First-principles data

formula & space group & case & method & result \\
\hline
Ga$_2$LiMg$_2$ & P4/mbm, no. 127 & - & r2SCAN meta-GGA & net magnetization 0.00 μB per atom \\
Mn3PtH & P-4m2 & - & r2SCAN meta-GGA & spin polarization of the current (negative for minority spin) 0.0 %; smallest principal plasma frequency 2.88 eV; largest principal value of the plasma frequency tensor 3.73 eV; ρλ figure of merit 14.8 10⁻¹⁶ Ω m²; ρ$_{0λ}$ along the optimal transport axis 12.6 10⁻¹⁶ Ω m²; highest ρλ among the transport axes 22.8 10⁻¹⁶ Ω m² \\
Bi$_2$O$_4$Sr & C2/m, no. 12 & - & HSE06 hybrid DFT & computed electronic band gap 3.73 eV \\
Li$_2$MgSi & P6$_3$mc, no. 186 & - & DFT-LDA & computed electronic band gap 0.00 eV \\
As$_3$BaCd$_4$ & R-3m, no. 166 & wavelength: 1550, thickness: 10 & r2SCAN, for the best-conducting or the mean polarisation & energy ħω_pl of the lowest plasma resonance (highest-conductivity or mean polarisation) 1.05 eV \\
F$_4$Pd & Fdd2, no. 43 & - & r2SCAN meta-GGA & E$_{form}$ -1.36 eV per atom \\
MgO$_3$Zn$_2$ & P-3m1, no. 164 & - & HSE06 hybrid DFT & E$_{form}$ -1.88 eV per atom \\
Li2AlReO6 & R3 & - & r2SCAN meta-GGA & E$_{form}$ -2.30 eV per atom \\
BaH$_2$ & P4$_2$/mnm, no. 136 & - & r2SCAN+rVV10 & net magnetization 0.00 μB per atom \\
BeMgSi & P4/nmm, no. 129 & - & r2SCAN meta-GGA & E$_{form}$ 0.01 eV per atom \\
beta-Li$_3$O$_4$V & - & - & r2SCAN meta-GGA & high-frequency dielectric constant 3.06; min. optical phonon freq. (Γ point) 145 1/cm; highest Γ-point phonon frequency including LO–TO splitting 941 1/cm \\
NPtSr & P4/mmm, no. 123 & - & r2SCAN meta-GGA & mass density 8.64 g cm⁻³; energy above the convex hull of competing phases 21 meV/atom; cohesive energy of the solid 4.89 eV per atom; density of states at the Fermi level 0.31 per eV per atom \\